DFT results

In4Sc5La [P4/mmm] by r2SCAN → field gradient Vzz (La) -10.2 ×10²¹ V/m², field gradient's asymmetry (La) 0.00, quadrupole coupling size (La) 51.0 MHz, highest NQR line (La) 10.9 MHz
C6H8Cu2Mo3N6O10 [P-1] by HSE06 → calculated least direct gap 2.71 eV, calculated band gap with spin-orbit coupling 2.68 eV
InScAg2S4 [I-4] by r2SCAN → formation energy -0.93 eV/atom
Zr2Se3 [Cc] by r2SCAN → states at the Fermi level 0.50 per eV per atom
CsGaUO10P2 [P-1] by r2SCAN shifted to the HSE06 gap → refractive index at 589 nm (at 37° from b) 1.59, refractive index at 589 nm (at 39° from c) 1.62, refractive index at 589 nm (at 32° from a) 1.66
OsAcCaO6 [P312] by r2SCAN → states at the Fermi level per eV per atom of its element (Ca 3d) 0.071, states at the Fermi level per eV per atom of its element (Ac 6d) 0.20, states at the Fermi level per eV per atom of its element (Ac 5f) 0.061, states at the Fermi level per eV per atom of its element (Os 5d) 2.22, states at the Fermi level per eV per atom of its element (O 2p) 0.37
GaCo2Mn2Ge [Pmc21] by r2SCAN → magnetisation 1.37 T, spin polarisation at Fermi level -10 %
L21 InAu2La by r2SCAN → reflectance (450 nm) 31 %, reflectance (550 nm) 63 %, reflectance (633 nm) 74 %, reflectance (650 nm) 74 %